Computed values

r2SCAN+rVV10 predicts that the (110) surface of La2AlSb4 (P-4m2) has a workfunction of 3.8 eV.
r2SCAN predicts that the (101) surface of MnP-type RhSb has a workfunction of 4.8 eV.
r2SCAN gives the (10-12) surface of Zr2SnN (P63/mmc) a workfunction of 3.6 eV.
r2SCAN gives the (114) surface of Pd4AlSi (Pnma) a workfunction of 4.8 eV.
r2SCAN gives the (11-20) surface of LaPd5 (P6/mmm) a workfunction of 4.2 eV.
r2SCAN+rVV10 gives the (211) surface of CsCl-type TaMo a workfunction of 4.1 eV.
r2SCAN gives the (111) surface of Cu4TeSe5 (Pmmn) a workfunction of 5.2 eV.
r2SCAN predicts that the (11$\bar{2}$0) surface of Mg-Au-Zn compound Mg$_{3}$Au$_{2}$Zn (P$\bar{3}$m1) has a workfunction of 4.0 eV.